Computed values

Crystal, Space group, System, Theory, Remark, ΔE relative to Pmc21 [meV per atom]
trigonal Cd₂SeTe, "P3m1, No. 156", -, PBE, -, 6.50
tetragonal TiVO₄, "I4̄m2, No. 119", input structure: Imm2, r2SCAN, doubtful: it includes the strain energy of another functional's geometry, -9.13